First-principles data

Task: estimate the BSE on r2SCAN result for ClF8P [Pcca, #54].
Answer: linear dichroism of the Cl K edge 1.32 Mb and depth of the Cl K edge's first peak under the conduction band by the Bethe-Salpeter equation 6.9 eV

Task: estimate the BSE on r2SCAN result for SbClF6 [C2/m].
Answer: linear dichroism of the Cl K edge 2.22 Mb and depth of the Cl K edge's first peak under the conduction band by the Bethe-Salpeter equation 6.5 eV